CdGe$_{2}$Br$_{6}$ in P$\bar{3}$m1; LDA; Hill shear modulus 11.22 GPa; isotropic Young's modulus in the Voigt–Reuss–Hill (VRH) scheme 29.08 GPa; c$_{11}$ 51.89 GPa; c$_{12}$ 18.23 GPa; c$_{13}$ 13.70 GPa
rock-salt GeS in Fm-3m; SevenNet-0 (machine-learned potential); Hill shear modulus 26.77 GPa; isotropic Young's modulus in the Voigt–Reuss–Hill (VRH) scheme 69.11 GPa; c$_{11}$ 167.6 GPa; c$_{12}$ -1.14 GPa; c$_{44}$ 9.19 GPa; VRH Poisson's ratio 0.291
InAl$_{3}$AsSb$_{3}$ in R3m; SevenNet-l3i5 (machine-learned potential); Hill shear modulus 17.01 GPa; isotropic Young's modulus in the Voigt–Reuss–Hill (VRH) scheme 45.53 GPa; c$_{11}$ 70.19 GPa; c$_{12}$ 34.73 GPa; c$_{13}$ 33.25 GPa; c$_{33}$ 80.97 GPa
hafnium tantalum carbide Hf$_{2}$TaC$_{3}$ in P$\bar{3}$m1; SevenNet-l3i5 (machine-learned potential); Hill shear modulus 168.2 GPa; isotropic Young's modulus in the Voigt–Reuss–Hill (VRH) scheme 416.6 GPa; c$_{11}$ 477.0 GPa; c$_{12}$ 147.5 GPa; c$_{13}$ 167.6 GPa; c$_{33}$ 472.8 GPa
HfSnSe4 in P-3m1; PBE+D3(BJ); Hill shear modulus 22.14 GPa; isotropic Young's modulus in the Voigt–Reuss–Hill (VRH) scheme 54.79 GPa; c$_{11}$ 112.4 GPa; c$_{12}$ 25.78 GPa; c$_{13}$ 11.16 GPa
zinc selenide in P6$_{3}$mc, in the ZnS lattice; GGA-PBEsol; Hill shear modulus 21.33 GPa; isotropic Young's modulus in the Voigt–Reuss–Hill (VRH) scheme 60.50 GPa; c$_{11}$ 150.8 GPa; c$_{12}$ 116.4 GPa; c$_{13}$ 97.51 GPa; vs lab value: unstrained ZnSe (F-43m): shear modulus 28.5 GPa (polycrystal), Young's modulus 67.2 GPa (polycrystal, 298 K, chemical vapour deposited)
TiWCP in P$\bar{6}$m2; PET-MAD-S 1.6 (machine-learned potential); Hill shear modulus 131.8 GPa; isotropic Young's modulus in the Voigt–Reuss–Hill (VRH) scheme 331.2 GPa; c$_{11}$ 358.2 GPa; c$_{12}$ 142.1 GPa; c$_{13}$ 164.8 GPa; c$_{33}$ 381.7 GPa
BaZrTe3 in Pnma; r²SCAN; Hill shear modulus 19.48 GPa; isotropic Young's modulus in the Voigt–Reuss–Hill (VRH) scheme 49.32 GPa; VRH Poisson's ratio 0.266; longitudinal sound velocity v$_{l}$ (polycrystalline) 3.214 km/s; shear sound speed (polycrystalline) 1.815 km/s
HfSSe in R3m; GGA-PBE (remark: doubtful: differences from other cells or methods may come from unequal k-meshes, smearings or other settings); Hill shear modulus 26.70 GPa; isotropic Young's modulus in the Voigt–Reuss–Hill (VRH) scheme 65.44 GPa; c$_{11}$ 80.46 GPa; c$_{12}$ 22.23 GPa; c$_{13}$ 17.39 GPa; c$_{33}$ 82.58 GPa
tungsten molybdenum cobalt boride WMoCoB$_{2}$ in Cmmm; SevenNet-l3i5 (machine-learned potential); Hill shear modulus 110.2 GPa; isotropic Young's modulus in the Voigt–Reuss–Hill (VRH) scheme 298.0 GPa
Cd$_{2}$HgS$_{2}$Se in Imm2; PET-MAD-S 1.6 (machine-learned potential); Hill shear modulus 14.28 GPa; isotropic Young's modulus in the Voigt–Reuss–Hill (VRH) scheme 39.39 GPa; VRH Poisson's ratio 0.380; longitudinal sound velocity v$_{l}$ (polycrystalline) 3.538 km/s; shear sound speed (polycrystalline) 1.558 km/s; Debye temperature Θ$_{D}$ from the average sound velocity 175.1 K
bismuth gallium oxide BiGaO$_{3}$ in P6$_{3}$/mmc; SevenNet-l3i5 (machine-learned potential); Hill shear modulus 44.76 GPa; isotropic Young's modulus in the Voigt–Reuss–Hill (VRH) scheme 122.0 GPa; c$_{11}$ 183.8 GPa; c$_{12}$ 122.1 GPa; c$_{13}$ 133.9 GPa; c$_{33}$ 194.2 GPa
intermetallic Fe$_{5}$Co$_{4}$Ni in P4/mmm; EAM (force field); Hill shear modulus 62.73 GPa; isotropic Young's modulus in the Voigt–Reuss–Hill (VRH) scheme 168.0 GPa; c$_{11}$ 203.1 GPa; c$_{12}$ 160.1 GPa; c$_{13}$ 160.1 GPa; c$_{33}$ 203.0 GPa
potassium sodium selenide KNaSe in P4/nmm; LDA; Hill shear modulus 11.06 GPa; isotropic Young's modulus in the Voigt–Reuss–Hill (VRH) scheme 28.80 GPa; c$_{11}$ 38.39 GPa; c$_{12}$ 18.03 GPa; c$_{13}$ 15.59 GPa
TaSi4C5 in R3m; PET-MAD-S 1.6 (machine-learned potential); Hill shear modulus 142.1 GPa; isotropic Young's modulus in the Voigt–Reuss–Hill (VRH) scheme 346.6 GPa; c$_{11}$ 420.7 GPa; c$_{12}$ 92.07 GPa; c$_{13}$ 86.98 GPa; c$_{33}$ 483.8 GPa
NiAs-type beryllium telluride in P6$_{3}$/mmc; GFN1-xTB (tight binding); Hill shear modulus 56.64 GPa; isotropic Young's modulus in the Voigt–Reuss–Hill (VRH) scheme 143.2 GPa; total energy per atom referenced to the wurtzite (B4) structure 822.6 meV atom⁻¹